Computed values

| compound | theory | shortest nearest-neighbor distance across the interface [Å] | interfacial dipole [eV] |
|---|---|---|---|
| film of hexagonal TaB2(0001) on monoclinic AlGa3N4(010) [wurtzite (11-20)] | r2SCAN+rVV10 | 2.11 | 1.08 |